Computed values

compound, space group, system, functional, "shortest Li–O bond length, q = +1 [Å]", "off-center distance of the Li dopant, charge state +1 [Å]", "shortest Li–O bond length, q = 0 [Å]", "off-center distance of the Li dopant, charge state 0 [Å]", "shortest Li–O bond length, q = -1 [Å]", "off-center distance of the Li dopant, charge state -1 [Å]"
Aurivillius-phase strontium bismuth tantalum oxide, Cmc21, Li at the Sr position, DD-RSH-CAM, 2.15, 0.46, 1.98, 0.81, 2.02, 0.72